Simulation summary

- Co2Ni in P-3m1, #164: HSE06 hybrid DFT calculated E_g 0.00 eV
- Na2Ni3Cl8 in R-3m: r²SCAN+U electron occupation of the 3d subshell per nickel atom 8.3, nickel 3d band centre (filled states only, valence band top at zero) -2.95 eV, electron occupation of the 3p subshell per chlorine atom 5.6, chlorine 3p band centre (filled states only, valence band top at zero) -1.81 eV
- TiNb4Al in P21/m, #11: r2SCAN meta-GGA mean Bader atomic volume of titanium 11.8 Å3, mean Bader atomic volume of niobium 19.2 Å3, mean Bader atomic volume of aluminum 16.3 Å3
- CuNbSe2 in P21/m: r2SCAN meta-GGA plasma frequency 1.97 eV, v_F,rms 3.06 ×10⁵ m/s, resistivity–mean free path product (ρλ) 40.7 ×10⁻¹⁶ Ω m², ħω_p,min 1.44 eV, Drude plasma energy (maximum over directions) 2.45 eV, resistivity–mean free path product along the best axis 26.8 ×10⁻¹⁶ Ω m²
- iridium diselenide (IrSe2) in Pnma, #62: r²SCAN shifted to the HSE06 gap refractive index at 589 nm for light polarized along a 5.33, n (E ∥ b, λ = 589 nm) 4.77, refractive index for 589 nm light polarised parallel to the c-axis 5.20
- titanium sesquioxide (Ti2O3) in Immm, #71: r²SCAN+U E(VB) − E(VB−1) in the spin channel of the valence-band maximum 0.00 eV
- Sr4Sb2S in Cmce, #64: r²SCAN+rVV10 hole mass along the b-axis 0.63 m0, m_h* (∥ a) 1.5 m0, hole effective mass along [001] 2.1 m0
- Cs3CdH5 in I4/mcm, #140: r2SCAN meta-GGA mean Bader atomic volume of cesium 40.0 Å3, mean Bader atomic volume of cadmium 25.1 Å3, mean Bader atomic volume of hydrogen 15.5 Å3
- CaCuMg14O16 in Pmmm, #47: r²SCAN+U E_form -2.87 eV atom⁻¹
- TiTa3Nb in C2/m: r2SCAN meta-GGA d(log moment)/d(log volume) 13.4, B 176 GPa
- Pb2NiPuO8 in Cmmm: r²SCAN+U E_form -1.54 eV atom⁻¹
- NiAu3Zn in Cmcm, #63: r2SCAN meta-GGA magnitude of the Zn quadrupole coupling constant 0.544 MHz, position of the highest-frequency peak in the zinc NQR spectrum 0.151 MHz
- Hf2MoCo in P4/mmm, #123: r2SCAN meta-GGA electron occupation of the 5d subshell per hafnium atom 3.0, normalized first moment of the occupied Hf 5d projected density of states about E_F -1.95 eV, electron occupation of the 4d subshell per molybdenum atom 5.5, normalized first moment of the occupied Mo 4d projected density of states about E_F -1.53 eV, electron occupation of the 3d subshell per cobalt atom 7.8, normalized first moment of the occupied Co 3d projected density of states about E_F -1.92 eV
- Nb3ZnC in Cmcm, #63: r2SCAN meta-GGA interband imaginary permittivity ε″ at 0.5 eV 39, interband imaginary permittivity ε″ at 0.75 eV 36, interband imaginary permittivity ε″ at 1 eV 34, interband imaginary permittivity ε″ at 1.25 eV 27, interband imaginary permittivity ε″ at 1.5 eV 26, interband imaginary permittivity ε″ at 2 eV 22
- ScCo3Ge2 in P6/mmm, #191: r2SCAN meta-GGA bare conduction-electron plasma energy E_p 3.10 eV, lowest principal unscreened plasma frequency 2.51 eV, lowest plasmon energy ħω_pl 18.16 eV, −ε′/ε″ (633 nm) 0.15, α_s (opaque sample) 44 %, daylight transmittance of a 10 nm film 26 %
- Na3ScNp2S6 in C2/m, #12: r2SCAN meta-GGA V/N 22.8 Å^3/atom